Computed values

TiO2(001) (anatase, hydroxylated, terminal OH at 4.7 nm⁻²), N atom (bonded to 2 C and Si, and to Ti of the surface) of intact adsorbed SiMe2(NMe2)2, θ = 0.78 nm⁻² / r²SCAN ΔSCF on r²SCAN+rVV10 geometries (remark: its lab check passed, but had no case like this; the real surface's full reconstruction is left out; at best metastable, as a reacted form is lower) / BE(N 1s) relative to E_vac of the surface prior to adsorption (single-line experimental calibration): 404.03 eV
beta-Si3N4 (0001) (clean surface), surface N atom (bonded to 3 Si; 0.4 Å below the adsorbate-free surface's top heavy atom; one of 2 alike) beside reacted NF3 (split into N (on N) and 3 × F (on Si)), θ = 0.67 nm⁻² / PBEsol ΔSCF on r²SCAN+rVV10 geometries (remark: its lab check passed, but had no case like this; the surface is metastable, as it has a lower form; other products may be lower) / BE(N 1s) relative to E_vac of the surface prior to adsorption (single-line experimental calibration): 402.66 eV / ΔEB(N 1s) relative to the substrate line: -0.15 eV
bare (-111) surface of monoclinic HfO2, N atom (bonded to H, C and Si, and to Hf of the surface; donating an H bond to O; one of 2 alike) of intact adsorbed SiH2(NHtBu)2, θ = 0.76 nm⁻² / PBEsol ΔSCF on r²SCAN+rVV10 geometries (remark: its lab check passed, but had no case like this; at best metastable, as a reacted form is lower) / BE(N 1s) relative to E_vac of the surface prior to adsorption (single-line experimental calibration): 403.49 eV
clean TiN(100) surface, N atom (in C2H6N; bonded to 2 C, and to Ti of the surface) of the adsorbed product of the step Zr(NMe2)4 → Zr(NMe2)3* + NMe2*, θ = 0.86 nm⁻² / RPBE ΔSCF on r²SCAN+rVV10 geometries (remark: its lab check passed, but had no case like this; the program warned about the relaxation's electronic state; the product may have lower forms; the hole is probably overscreened in this small cell) / N 1s BE (vs. EF, one-point calibration to experiment): 397.94 eV / ΔEB(N 1s) relative to the substrate line: 0.72 eV
AlN(10-10), with one OH on each top Al and one H on each top N, N atom (bonded to 2 C and Hf; one of 4 alike) of intact adsorbed Hf(NMe2)4, coverage 1.08 per nm² / r²SCAN ΔSCF on r²SCAN+rVV10 geometries (remark: its lab check passed, but had no case like this; the surface is metastable, as it has a lower form; at best metastable, as a reacted form is lower) / BE(N 1s) relative to E_vac of the surface prior to adsorption (single-line experimental calibration): 401.89 eV / ΔEB(N 1s) relative to the substrate line: 0.11 eV / initial-state N 1s chemical shift referenced to the substrate signal: -0.45 eV / screening component of the substrate-referenced nitrogen 1s binding-energy shift: 0.56 eV
α-cristobalite SiO2(101) surface with 4.9 single silanol groups per nm², N atom (in C9H24N3O3Zr; bonded to 2 C and Zr; one of 3 alike) of the adsorbed product of the step O-Zr(NEtMe)3* + O3 → O-Zr(NEtMe)2(NMeCHMe-OOOH)* (earlier: Zr(NEtMe)4 binds at O-H and loses NEtMe as HNEtMe), θ = 0.61 nm⁻² / HSE06 ΔSCF on r²SCAN+rVV10 geometries (remark: its lab check passed, but had no case like this; the product may have lower forms) / BE(N 1s) relative to E_vac of the surface prior to adsorption (single-line experimental calibration): 402.84 eV